Calculations on CaMgGa2 (space group Fm-3m) with DFT-r2SCAN yield a V/N of 21.1 A^3/atom.

With PET-OMat-S (machine-learned potential), we obtain for Co3CuNi (space group Cm) a V/N of 11.0 A^3/atom.

With DFT-r2SCAN, we obtain for PtCu6 intermetallic (space group No. 148) a V/N of 12.1 A^3/atom.

With DFT-r2SCAN, we obtain for Ru4Bi7Pb intermetallic (space group No. 8) a V/N of 24.1 A^3/atom.

Calculations on Ti3Ni intermetallic (space group No. 123) with PET-OMat-S (machine-learned potential) yield a V/N of 15.2 A^3/atom.

With DFT-r2SCAN, we obtain for Ta2Ru (space group P4/mmm) a V/N of 16.5 A^3/atom.

Calculations on CoNiCu2 intermetallic (space group No. 160) with DFT-r2SCAN yield a V/N of 11.1 A^3/atom.

With DFT-PBEsol, we obtain for Ru2Co3 intermetallic (space group No. 71) a V/N of 11.7 A^3/atom.